Computed values

Q: What does DFT (r2SCAN) give for Rb2HgPdF6 in No. 14?
A: The density is 5.72 g/cm³, the E_compound − E_competing phases is 17 meV atom⁻¹ and the cohesive energy Ec is 3.27 eV atom⁻¹.

Task: estimate the r2SCAN+rVV10 result for I-Cu2MoS4 in No. 121.
Answer: density 4.02 g/cm³, E_compound − E_competing phases 68 meV atom⁻¹ and cohesive energy Ec 4.32 eV atom⁻¹

Q: What does r2SCAN+rVV10 give for Cr2H3(NH2)3 in Cmm2?
A: The density is 2.01 g/cm³ and the cohesive energy Ec is 3.37 eV atom⁻¹.

Q: What does DFT (r2SCAN) give for NbMn2 in P63/mmc (no spin)?
A: The density is 8.69 g/cm³, the cohesive energy Ec is 4.15 eV atom⁻¹ and the DOS at the Fermi level is 1.52 per eV per atom.

Task: estimate the DFT (r2SCAN) result for Ag3SeF in R3.
Answer: density 6.92 g/cm³, E_compound − E_competing phases 26 meV atom⁻¹ and cohesive energy Ec 2.93 eV atom⁻¹

Q: What does DFT (r2SCAN) give for Ca15Sc2P3 in No. 166?
A: The density is 1.78 g/cm³ and the cohesive energy Ec is 2.94 eV atom⁻¹.

Q: What does r2SCAN+rVV10 give for PbPt2Te3 in No. 164?
A: The density is 10.54 g/cm³, the E_compound − E_competing phases is -8 meV atom⁻¹, the cohesive energy Ec is 4.24 eV atom⁻¹ and the DOS at the Fermi level is 0.45 per eV per atom.

Q: What does DFT (r2SCAN) give for Mn8Co3Ni2Pd3 in No. 221?
A: The density is 8.29 g/cm³, the cohesive energy Ec is 4.13 eV atom⁻¹ and the DOS at the Fermi level is 0.189 per eV per atom.

Task: estimate the DFT (r2SCAN) result for Zr2Cr3B14 in No. 187.
Answer: density 5.07 g/cm³, E_compound − E_competing phases 128 meV atom⁻¹, cohesive energy Ec 6.12 eV atom⁻¹ and DOS at the Fermi level 0.21 per eV per atom

Task: estimate the DFT (r2SCAN) result for Eu2Rh5B4 in No. 69.
Answer: density 9.33 g/cm³, E_compound − E_competing phases -10 meV atom⁻¹, cohesive energy Ec 5.83 eV atom⁻¹ and DOS at the Fermi level 0.46 per eV per atom

Task: estimate the DFT (r2SCAN) result for LiSn in No. 227.
Answer: density 4.52 g/cm³, E_compound − E_competing phases 181 meV atom⁻¹, cohesive energy Ec 2.57 eV atom⁻¹ and DOS at the Fermi level 0.30 per eV per atom

Task: estimate the DFT (r2SCAN) result for Zr3GeO8 in No. 121.
Answer: density 5.97 g/cm³, E_compound − E_competing phases 2 meV atom⁻¹ and cohesive energy Ec 6.91 eV atom⁻¹

Q: What does DFT-PBE give for luzonite (Cu3AsS4)?
A: The density is 4.36 g/cm³, the E_compound − E_competing phases is -16 meV atom⁻¹, the cohesive energy Ec is 3.43 eV atom⁻¹ and the DOS at the Fermi level is 0.21 per eV per atom.
As measured, it has a density of 4.38 g/cm³ (luzonite).

Q: What does DFT (r2SCAN) give for MnVO3-II?
A: The density is 5.21 g/cm³, the cohesive energy Ec is 5.64 eV atom⁻¹ and the DOS at the Fermi level is 0.26 per eV per atom.

Task: estimate the r2SCAN+rVV10 result for MnRhPt2 in No. 123.
Answer: density 15.83 g/cm³, E_compound − E_competing phases 9 meV atom⁻¹, cohesive energy Ec 5.82 eV atom⁻¹ and DOS at the Fermi level 0.75 per eV per atom

Q: What does r2SCAN+rVV10 give for Cs4PtCO3 in No. 8?
A: The density is 5.64 g/cm³, the E_compound − E_competing phases is 29 meV atom⁻¹ and the cohesive energy Ec is 4.13 eV atom⁻¹.

Task: estimate the r2SCAN+rVV10 result for BiCrSe3 in Pnma.
Answer: density 6.94 g/cm³, E_compound − E_competing phases -3 meV atom⁻¹ and cohesive energy Ec 3.52 eV atom⁻¹

Q: What does DFT (r2SCAN) give for AgO2 in No. 166?
A: The density is 6.01 g/cm³, the E_compound − E_competing phases is 150 meV atom⁻¹, the cohesive energy Ec is 2.81 eV atom⁻¹ and the DOS at the Fermi level is 0.47 per eV per atom.

Task: estimate the DFT-PBE result for OsBeSi in No. 107.
Answer: density 10.97 g/cm³, E_compound − E_competing phases -109 meV atom⁻¹ and cohesive energy Ec 6.05 eV atom⁻¹

Task: estimate the DFT-PBE result for BaZnSb2 in I4/mmm.
Answer: density 6.04 g/cm³, E_compound − E_competing phases 6 meV atom⁻¹, cohesive energy Ec 2.71 eV atom⁻¹ and DOS at the Fermi level 0.18 per eV per atom
As measured, it has a density of 6.12 g/cm³ (SrZnBi2 type, single crystal, X-ray density, X-ray diffraction).

Task: estimate the DFT (r2SCAN) result for WP in No. 187 (spin-restricted).
Answer: density 12.34 g/cm³, cohesive energy Ec 6.10 eV atom⁻¹ and DOS at the Fermi level 0.36 per eV per atom
In experiments on WP (MnP-type, Pnma), the density is 12.3 g/cm³.

Q: What does r2SCAN+rVV10 give for Tl5Se2Cl in No. 140?
A: The density is 8.66 g/cm³, the E_compound − E_competing phases is 5 meV atom⁻¹ and the cohesive energy Ec is 2.94 eV atom⁻¹.

Task: estimate the r2SCAN+U result for CrTiO3 in P2/m.
Answer: density 4.51 g/cm³ and E_compound − E_competing phases 62 meV atom⁻¹

Task: estimate the DFT-PBE result for CsCa2Au2 in No. 139.
Answer: density 5.96 g/cm³, E_compound − E_competing phases 209 meV atom⁻¹, cohesive energy Ec 2.57 eV atom⁻¹ and DOS at the Fermi level 0.46 per eV per atom